Within HSE06, LaCmO2Cl2 (P4mm, #99) is found to have a theoretical minimum vertical gap between the valence and conduction bands of 5.73 eV and a theoretical SOC-corrected band gap of 5.07 eV.
Within HSE06, ReK4O5 (I4, #79) is found to have a theoretical minimum vertical gap between the valence and conduction bands of 2.17 eV.
IrSm2K2O7 (R-3c, #167) was studied in HSE06 (remark: 4f levels left out), where its theoretical minimum vertical gap between the valence and conduction bands equals 2.01 eV.
BeZnTe2 (Cm, #8) was studied in HSE06, where its theoretical minimum vertical gap between the valence and conduction bands equals 2.99 eV, its theoretical SOC-corrected band gap equals 2.47 eV and its theoretical smallest direct gap including spin–orbit coupling (SOC) equals 2.78 eV.
Within HSE06, CePm2PN5 (I4/mcm) (remark: 4f levels left out) is found to have a theoretical minimum vertical gap between the valence and conduction bands of 1.16 eV.
C3H7NO4 (Pna21, #33) was studied in HSE06, where its theoretical minimum vertical gap between the valence and conduction bands equals 4.95 eV and its theoretical SOC-corrected band gap equals 4.92 eV.
MoSnHfO6 (P42nm, #102) was studied in r2SCAN, where its theoretical minimum vertical gap between the valence and conduction bands equals 0.50 eV and its theoretical SOC-corrected band gap equals 0.45 eV.
CdTl3K3F8 (R-3m, #166) was studied in HSE06, where its theoretical minimum vertical gap between the valence and conduction bands equals 4.79 eV, its theoretical SOC-corrected band gap equals 4.60 eV and its theoretical smallest direct gap including spin–orbit coupling (SOC) equals 4.60 eV.
Within HSE06, SrTeSe3 (Pnma, #62) is found to have a theoretical minimum vertical gap between the valence and conduction bands of 0.55 eV, a theoretical SOC-corrected band gap of 0.27 eV and a theoretical smallest direct gap including spin–orbit coupling (SOC) of 0.44 eV.
Within r2SCAN, TlNa2CsF6 (R3, #146) is found to have a theoretical minimum vertical gap between the valence and conduction bands of 4.06 eV and a theoretical SOC-corrected band gap of 3.99 eV.
UBi2Rb2S6 (C2/m, #12) was studied in r2SCAN+rVV10, where its theoretical minimum vertical gap between the valence and conduction bands equals 1.10 eV and its theoretical SOC-corrected band gap equals 0.67 eV.
Within GW (G0W0 from r2SCAN), IrSrO4 (C2/c, #15) is found to have a theoretical minimum vertical gap between the valence and conduction bands of 1.52 eV, a Z_VBM of 0.66 and a renormalisation factor Z at the conduction-band minimum of 0.67.